Relaxed structures from a DFT study of Cd on Zn's site at the perfect screw dislocation in ZnTe (F-43m)

They can include metastable forms and reference structures, such as a clean host or a free molecule. Learned potentials proposed many of the starting structures, and made any amorphous part.

The defect in the dipole's cell (CdTe288Zn287), relaxed in r2SCAN:
576
Lattice="22.9788 -21.1906 2.1604 22.2197 21.1906 -2.162 0 0 17.2967" pbc="T T T"
Zn 32.442 11.06 -1.026
Te 14.89 10.083 -0.866
Zn 29.92 7.584 -0.771
Te 29.927 10.222 -0.79
Zn 14.908 7.435 -0.745
Zn 17.392 10.961 -0.69
Te 17.388 13.605 -0.692
Zn 27.391 14.6 -0.668
Te 19.93 6.576 -0.552
Te 27.433 6.678 -0.568
Te 22.41 10.139 -0.595
Zn 24.9 11.051 -0.622
Te 24.897 13.699 -0.58
Zn 19.875 14.514 -0.574
Zn 22.415 7.492 -0.515
Zn 19.955 3.929 -0.358
Zn 27.432 4.039 -0.383
Te 19.855 17.16 -0.438
Zn 22.332 18.079 -0.393
Te 24.97 3.104 -0.289
Te 22.243 20.722 -0.117
Te 22.619 -0.467 0.073
Zn 17.653 0.375 0.068
Zn 25.075 0.469 0.063
Te 15.209 -0.554 0.16
Te 29.995 -0.438 0.173
Te 6.11 3.155 0.333
Zn 22.711 -3.11 0.351
Te 27.74 -3.949 0.466
Zn 38.778 3.866 0.48
Zn 15.231 -3.17 0.562
Zn 30.252 -3.101 0.587
Zn 8.558 4.101 0.638
Te 36.326 2.898 0.788
Te 8.595 6.723 0.767
Te 32.821 -7.493 0.877
Zn 12.744 -6.664 0.962
Te 12.741 -4.034 0.969
Zn 33.712 7.529 1.012
Te 11.115 10.144 1.033
Te 35.34 -4.038 1.144
Zn 11.127 7.495 1.136
Te 33.707 10.172 1.101
Te 10.221 -7.482 1.246
Zn 35.342 -6.669 1.156
Zn 13.631 10.98 1.262
Te 13.689 2.945 1.42
Te 31.188 6.728 1.373
Zn 28.662 11.096 1.397
Zn 7.662 -3.081 1.539
Zn 31.118 4.107 1.531
Te 16.163 6.532 1.457
Te 18.652 10.087 1.49
Te 26.168 10.192 1.532
Te 28.666 13.742 1.466
Zn 16.127 14.476 1.46
Zn 37.837 -3.194 1.556
Zn 16.174 3.87 1.648
Zn 18.656 7.437 1.585
Zn 26.167 7.546 1.596
Zn 21.143 10.998 1.563
Te 21.139 13.647 1.586
Zn 23.627 14.558 1.597
Te 5.15 -3.938 1.656
Te 23.684 6.629 1.66
Te 23.603 17.207 1.744
Te 21.235 3.055 1.842
Te 28.68 3.149 1.806
Zn 23.705 3.985 1.85
Te 37.818 -0.583 1.959
Te 7.425 -0.412 1.958
Zn 40.254 0.372 2.045
Zn 2.477 0.471 2.059
Zn 13.82 0.316 2.22
Zn 21.364 0.421 2.205
Te 18.91 -0.512 2.256
Te 26.324 -0.432 2.267
Zn 28.761 0.534 2.281
Te 21.621 -18.135 2.439
Zn 24.091 -17.205 2.435
Zn 9.687 0.695 2.438
Te 23.978 -3.985 2.538
Zn 18.968 -3.152 2.544
Zn 4.843 4.041 2.509
Te 24.064 -14.561 2.626
Zn 26.463 -3.077 2.588
Te 40.098 2.998 2.569
Zn 19.034 -13.752 2.698
Zn 26.547 -13.644 2.693
Zn 21.522 -10.191 2.722
Te 21.517 -7.543 2.697
Zn 24.005 -6.634 2.688
Te 16.493 -4.062 2.716
Te 16.54 -14.659 2.825
Te 19.031 -11.1 2.793
Te 26.548 -10.999 2.754
Te 29.046 -7.452 2.82
Zn 16.505 -6.7 2.824
Te 31.57 -3.924 2.819
Te 9.87 3.255 2.829
Zn 29.043 -10.098 2.891
Zn 14.011 -10.2 3.022
Zn 31.56 -6.581 2.993
Te 34.236 -0.495 2.992
Zn 35.029 3.935 2.993
Te 14.004 -7.56 3.089
Te 34.988 6.587 3.098
Zn 11.501 -3.087 3.163
Zn 34.101 -3.088 3.275
Zn 32.44 11.065 3.306
Te 36.603 -7.569 3.353
Te 11.642 -0.496 3.442
Te 12.393 6.58 3.355
Zn 8.959 -6.573 3.456
Zn 12.442 3.928 3.468
Te 14.89 10.083 3.458
Te 29.924 10.227 3.538
Te 8.97 -3.916 3.629
Te 32.461 3.256 3.64
Zn 14.908 7.435 3.579
Zn 29.915 7.59 3.555
Zn 17.392 10.96 3.635
Te 17.389 13.603 3.633
Te 39.098 -4.078 3.728
Te 22.41 10.14 3.73
Zn 24.9 11.051 3.702
Te 24.896 13.699 3.745
Zn 19.876 14.513 3.75
Zn 27.391 14.6 3.657
Te 19.93 6.576 3.773
Te 27.43 6.68 3.759
Zn 22.415 7.492 3.81
Zn 41.57 -3.158 3.897
Zn 3.868 -3.073 3.859
Te 17.481 3.001 3.875
Te 19.857 17.158 3.886
Zn 22.334 18.078 3.931
Zn 32.288 0.693 4.016
Te 24.966 3.103 4.04
Zn 19.955 3.929 3.967
Zn 27.426 4.041 3.952
Te 41.515 -0.516 4.18
Te 3.734 -0.427 4.183
Zn 36.419 0.312 4.209
Zn 43.968 0.42 4.237
Zn 6.17 0.541 4.177
Te 22.247 20.721 4.206
Te 22.617 -0.469 4.399
Zn 17.654 0.376 4.393
Zn 25.072 0.468 4.391
Te 15.21 -0.554 4.484
Te 30.025 -0.416 4.495
Te 25.359 -18.085 4.572
Zn 20.348 -17.261 4.641
Te 20.231 -4.03 4.718
Zn 22.709 -3.112 4.676
Te 6.111 3.155 4.656
Te 20.31 -14.613 4.834
Zn 22.795 -13.697 4.8
Te 27.749 -3.94 4.79
Zn 38.777 3.871 4.787
Te 27.814 -14.511 4.856
Te 22.79 -11.049 4.879
Zn 25.28 -10.139 4.908
Te 25.276 -7.491 4.864
Zn 20.253 -6.675 4.856
Zn 15.231 -3.17 4.887
Zn 30.262 -3.086 4.908
Zn 15.285 -13.753 5.028
Zn 17.769 -10.224 4.972
Te 17.765 -7.579 4.974
Zn 27.771 -6.592 4.953
Te 36.291 2.943 5.025
Zn 8.56 4.101 4.961
Zn 30.3 -13.608 5.064
Te 15.268 -11.104 5.149
Te 30.308 -10.97 5.078
Te 8.596 6.723 5.09
Te 32.822 -7.493 5.201
Zn 32.827 -10.142 5.312
Zn 12.744 -6.664 5.287
Te 12.741 -4.034 5.294
Zn 33.722 7.502 5.316
Te 11.115 10.144 5.357
Te 33.711 10.15 5.417
Zn 35.344 -6.67 5.48
Te 35.341 -4.039 5.469
Zn 11.128 7.495 5.46
Te 10.22 -7.479 5.574
Zn 13.632 10.979 5.587
Te 13.688 2.945 5.744
Te 31.191 6.725 5.691
Zn 28.66 11.097 5.724
Zn 31.155 4.103 5.832
Te 16.162 6.532 5.781
Te 18.652 10.088 5.815
Te 28.665 13.744 5.792
Zn 16.126 14.48 5.78
Zn 37.832 -3.178 5.875
Zn 7.662 -3.081 5.864
Zn 18.655 7.438 5.91
Zn 26.166 7.548 5.921
Te 26.166 10.193 5.858
Zn 21.142 10.999 5.887
Te 21.138 13.648 5.911
Zn 23.626 14.559 5.922
Te 5.15 -3.938 5.981
Zn 16.173 3.87 5.972
Te 23.683 6.629 5.985
Te 28.705 3.154 6.122
Te 23.602 17.207 6.07
Te 21.235 3.055 6.167
Zn 23.705 3.985 6.178
Te 37.812 -0.559 6.268
Te 7.423 -0.412 6.284
Zn 40.257 0.374 6.364
Zn 2.481 0.47 6.383
Zn 13.819 0.316 6.544
Zn 21.364 0.421 6.53
Te 18.91 -0.513 6.581
Te 26.332 -0.428 6.589
Zn 28.769 0.539 6.6
Te 21.628 -18.136 6.764
Zn 24.096 -17.204 6.76
Zn 9.686 0.695 6.764
Zn 4.847 4.042 6.832
Te 24.065 -14.561 6.95
Te 23.98 -3.983 6.862
Zn 18.968 -3.154 6.868
Zn 26.466 -3.074 6.912
Te 40.09 3 6.88
Zn 19.035 -13.751 7.021
Zn 26.548 -13.643 7.017
Zn 21.521 -10.19 7.045
Te 21.517 -7.542 7.021
Zn 24.005 -6.632 7.011
Te 16.493 -4.065 7.04
Te 16.542 -14.658 7.149
Te 19.03 -11.1 7.117
Te 26.548 -10.998 7.078
Te 29.047 -7.451 7.144
Zn 16.503 -6.703 7.148
Te 31.571 -3.923 7.142
Zn 29.043 -10.097 7.215
Te 9.869 3.255 7.154
Zn 14.009 -10.207 7.345
Zn 31.56 -6.581 7.316
Te 34.233 -0.499 7.311
Zn 35.041 3.932 7.28
Te 14.003 -7.566 7.412
Te 34.99 6.583 7.418
Zn 11.5 -3.087 7.488
Zn 34.101 -3.09 7.6
Zn 32.444 11.054 7.622
Te 36.604 -7.57 7.677
Te 12.393 6.58 7.679
Zn 8.958 -6.573 7.782
Te 11.641 -0.496 7.767
Zn 12.441 3.928 7.793
Te 14.89 10.084 7.783
Zn 14.908 7.435 7.903
Zn 29.919 7.584 7.878
Te 29.927 10.222 7.86
Te 39.097 -4.073 8.043
Te 8.97 -3.916 7.954
Te 32.473 3.256 7.96
Zn 17.391 10.964 7.958
Zn 24.898 11.052 8.027
Te 17.386 13.608 7.956
Zn 27.39 14.601 7.982
Te 19.928 6.576 8.097
Te 27.433 6.679 8.081
Zn 22.413 7.493 8.134
Te 22.408 10.14 8.054
Te 24.895 13.7 8.069
Zn 19.874 14.515 8.075
Zn 41.572 -3.157 8.219
Zn 3.866 -3.073 8.184
Te 17.478 3 8.199
Te 19.853 17.161 8.211
Zn 32.29 0.694 8.338
Zn 19.952 3.929 8.29
Zn 27.443 4.04 8.271
Zn 22.331 18.079 8.256
Te 24.978 3.105 8.362
Te 41.52 -0.515 8.499
Te 3.732 -0.427 8.509
Zn 36.418 0.313 8.519
Zn 6.168 0.541 8.502
Te 22.242 20.723 8.534
Zn 43.973 0.42 8.558
Te 22.622 -0.468 8.722
Zn 17.652 0.375 8.717
Zn 25.078 0.47 8.714
Te 15.209 -0.555 8.808
Te 30.027 -0.414 8.818
Te 25.365 -18.085 8.895
Zn 20.343 -17.259 8.959
Te 20.233 -4.029 9.042
Zn 22.711 -3.11 9
Te 6.11 3.156 8.982
Zn 22.796 -13.697 9.124
Te 27.749 -3.939 9.114
Zn 38.784 3.874 9.102
Te 20.31 -14.612 9.158
Te 27.815 -14.511 9.18
Te 22.789 -11.049 9.203
Zn 25.28 -10.139 9.232
Te 25.276 -7.491 9.188
Zn 20.253 -6.674 9.18
Zn 15.23 -3.172 9.211
Zn 30.263 -3.085 9.232
Zn 17.769 -10.224 9.297
Te 17.765 -7.579 9.298
Zn 27.771 -6.592 9.277
Te 36.301 2.942 9.31
Zn 8.559 4.101 9.286
Zn 15.286 -13.754 9.351
Zn 30.301 -13.607 9.388
Te 30.308 -10.97 9.402
Te 8.595 6.723 9.415
Te 15.269 -11.104 9.473
Te 32.822 -7.493 9.525
Zn 32.827 -10.142 9.636
Zn 12.744 -6.667 9.61
Te 12.74 -4.036 9.617
Zn 33.725 7.499 9.639
Te 11.115 10.144 9.682
Te 33.712 10.149 9.739
Zn 35.344 -6.673 9.804
Te 35.341 -4.043 9.792
Zn 11.128 7.495 9.784
Te 10.221 -7.487 9.895
Zn 13.631 10.98 9.911
Te 31.195 6.721 10.016
Zn 28.661 11.095 10.045
Te 13.688 2.945 10.068
Te 16.162 6.532 10.106
Te 18.651 10.088 10.138
Te 28.666 13.742 10.114
Zn 16.124 14.483 10.107
Zn 37.834 -3.19 10.195
Zn 7.661 -3.08 10.188
Zn 31.166 4.098 10.16
Zn 18.655 7.438 10.234
Zn 26.165 7.548 10.243
Te 26.166 10.193 10.18
Zn 21.141 11 10.212
Te 21.138 13.648 10.235
Zn 23.626 14.559 10.246
Te 5.149 -3.937 10.306
Zn 16.173 3.87 10.296
Te 23.682 6.63 10.307
Te 28.713 3.154 10.447
Te 23.601 17.208 10.394
Te 21.233 3.055 10.488
Zn 23.702 3.986 10.494
Te 37.828 -0.57 10.567
Te 7.423 -0.411 10.608
Zn 40.27 0.372 10.686
Zn 2.477 0.471 10.709
Te 18.91 -0.512 10.904
Te 26.337 -0.427 10.914
Zn 13.819 0.316 10.868
Zn 21.364 0.421 10.852
Zn 28.776 0.539 10.927
Te 21.634 -18.135 11.077
Zn 24.101 -17.203 11.079
Zn 9.686 0.695 11.088
Te 23.982 -3.982 11.186
Zn 18.968 -3.154 11.191
Zn 26.467 -3.073 11.236
Te 40.119 3.002 11.181
Zn 4.842 4.042 11.158
Te 24.066 -14.56 11.273
Zn 19.037 -13.75 11.346
Zn 26.549 -13.643 11.341
Te 21.518 -7.541 11.345
Zn 24.006 -6.631 11.335
Te 19.031 -11.099 11.441
Te 26.549 -10.998 11.402
Zn 21.522 -10.189 11.369
Te 16.492 -4.065 11.364
Te 16.543 -14.656 11.473
Zn 29.044 -10.098 11.539
Te 29.046 -7.451 11.468
Zn 16.503 -6.703 11.471
Te 31.568 -3.926 11.467
Te 9.869 3.255 11.479
Zn 31.559 -6.583 11.64
Te 34.24 -0.512 11.637
Zn 35.047 3.935 11.564
Zn 14.01 -10.207 11.668
Te 14.003 -7.566 11.736
Te 34.992 6.583 11.744
Zn 11.5 -3.087 11.81
Zn 34.097 -3.099 11.923
Zn 32.439 11.064 11.937
Te 36.602 -7.569 12.004
Te 12.393 6.58 12.004
Zn 8.958 -6.572 12.101
Te 11.641 -0.496 12.09
Zn 12.441 3.928 12.117
Te 14.89 10.084 12.107
Zn 14.907 7.435 12.228
Zn 29.919 7.582 12.202
Te 29.926 10.221 12.182
Te 8.97 -3.916 12.276
Te 32.486 3.254 12.294
Zn 17.391 10.962 12.282
Te 17.387 13.607 12.279
Zn 27.391 14.6 12.305
Te 39.092 -4.07 12.373
Te 19.929 6.576 12.421
Te 27.431 6.679 12.403
Te 22.409 10.14 12.378
Zn 24.899 11.051 12.351
Te 24.896 13.7 12.393
Zn 19.874 14.515 12.399
Zn 41.567 -3.156 12.545
Zn 3.866 -3.073 12.508
Te 17.48 3.001 12.523
Zn 22.415 7.493 12.458
Te 19.853 17.161 12.535
Zn 19.954 3.93 12.614
Zn 27.425 4.041 12.582
Zn 22.331 18.079 12.579
Zn 32.307 0.69 12.673
Te 24.965 3.103 12.679
Te 41.509 -0.514 12.832
Te 3.732 -0.427 12.833
Zn 36.466 0.255 12.804
Zn 6.168 0.541 12.826
Zn 43.963 0.422 12.887
Te 22.241 20.723 12.857
Te 22.619 -0.469 13.044
Zn 17.653 0.375 13.041
Zn 25.073 0.469 13.034
Te 15.209 -0.554 13.132
Te 30.036 -0.412 13.145
Te 25.358 -18.085 13.222
Zn 20.366 -17.255 13.273
Zn 22.709 -3.111 13.323
Te 6.109 3.155 13.306
Zn 22.799 -13.694 13.448
Te 20.232 -4.029 13.366
Te 27.751 -3.938 13.439
Zn 38.844 3.879 13.4
Te 20.314 -14.61 13.482
Te 27.814 -14.511 13.505
Te 22.791 -11.048 13.526
Te 25.277 -7.49 13.512
Zn 20.253 -6.674 13.504
Zn 15.231 -3.17 13.534
Te 36.394 2.883 13.5
Zn 17.77 -10.223 13.621
Zn 25.282 -10.138 13.556
Te 17.765 -7.578 13.622
Zn 27.772 -6.591 13.602
Zn 30.264 -3.084 13.558
Zn 8.558 4.101 13.61
Zn 15.288 -13.753 13.677
Zn 30.3 -13.608 13.712
Te 30.308 -10.971 13.726
Te 8.595 6.723 13.739
Te 15.269 -11.104 13.797
Te 32.821 -7.493 13.849
Zn 12.744 -6.664 13.933
Te 12.741 -4.034 13.941
Zn 32.827 -10.142 13.961
Zn 33.714 7.529 13.953
Te 11.114 10.143 14.006
Zn 35.343 -6.671 14.131
Te 35.338 -4.04 14.12
Zn 11.127 7.495 14.109
Te 33.707 10.172 14.055
Te 10.22 -7.48 14.215
Zn 13.631 10.98 14.236
Te 31.193 6.719 14.339
Te 13.689 2.945 14.392
Te 16.163 6.532 14.43
Zn 28.663 11.095 14.369
Te 28.667 13.742 14.438
Zn 16.126 14.478 14.431
Zn 37.83 -3.182 14.53
Zn 7.662 -3.081 14.511
Zn 31.13 4.095 14.472
Te 18.652 10.088 14.462
Te 26.168 10.191 14.504
Zn 21.142 10.999 14.535
Te 5.149 -3.938 14.629
Zn 16.174 3.87 14.621
Te 23.684 6.629 14.632
Zn 18.656 7.438 14.558
Zn 26.167 7.546 14.567
Te 21.138 13.648 14.558
Zn 23.626 14.559 14.57
Te 23.601 17.208 14.717
Te 21.235 3.056 14.813
Te 28.682 3.149 14.757
Zn 23.705 3.985 14.82
Te 37.8 -0.568 14.926
Te 7.424 -0.412 14.931
Zn 40.242 0.37 15.018
Zn 2.476 0.471 15.033
Te 18.91 -0.512 15.228
Te 26.326 -0.431 15.234
Zn 13.819 0.316 15.192
Zn 21.365 0.421 15.176
Zn 28.763 0.535 15.243
Te 21.62 -18.134 15.412
Zn 24.091 -17.205 15.409
Zn 9.686 0.695 15.412
Te 23.979 -3.984 15.51
Zn 18.968 -3.152 15.516
Te 40.079 2.999 15.536
Zn 4.842 4.042 15.482
Te 24.065 -14.561 15.598
Zn 26.463 -3.077 15.559
Zn 19.037 -13.747 15.671
Zn 26.548 -13.644 15.665
Te 26.548 -10.999 15.726
Zn 21.524 -10.189 15.693
Te 21.518 -7.541 15.668
Zn 24.006 -6.632 15.659
Te 16.493 -4.063 15.688
Te 16.545 -14.654 15.8
Te 19.033 -11.097 15.765
Te 29.047 -7.451 15.792
Zn 16.505 -6.7 15.795
Te 31.57 -3.922 15.793
Te 9.869 3.255 15.802
Cd 35.057 3.887 15.83
Zn 29.044 -10.097 15.863
Zn 14.011 -10.201 15.991
Zn 31.561 -6.58 15.964
Te 34.228 -0.485 15.972
Te 14.004 -7.56 16.06
Zn 11.501 -3.087 16.135
Te 34.986 6.698 16.076
Zn 34.1 -3.081 16.247
Te 36.603 -7.57 16.328
Te 12.393 6.58 16.328
Zn 8.959 -6.573 16.427
Te 11.641 -0.496 16.415
Zn 12.442 3.928 16.441
Te 8.971 -3.917 16.6
Te 32.359 3.222 16.64
Te 39.097 -4.077 16.696
Zn 3.866 -3.073 16.832
Te 17.48 3.001 16.847
Zn 41.568 -3.155 16.87
Zn 32.256 0.661 16.998
Zn 6.169 0.541 17.15
Te 41.509 -0.513 17.153
Te 3.733 -0.427 17.156
Zn 36.413 0.294 17.21
Zn 43.964 0.421 17.21
Te 25.358 -18.085 17.546
Zn 20.335 -17.263 17.613
Te 20.233 -4.026 17.69
Te 20.308 -14.615 17.807
Te 27.814 -14.511 17.829
Zn 22.794 -13.699 17.772
Te 25.272 -7.495 17.837
Zn 20.258 -6.67 17.829
Te 22.788 -11.052 17.851
Zn 17.781 -10.211 17.945
Zn 25.278 -10.143 17.88
Te 17.769 -7.569 17.946
Zn 27.767 -6.6 17.926
Zn 15.298 -13.723 18.006
Zn 30.299 -13.608 18.037
Te 15.281 -11.079 18.121
Te 30.307 -10.97 18.05
Zn 32.827 -10.142 18.285
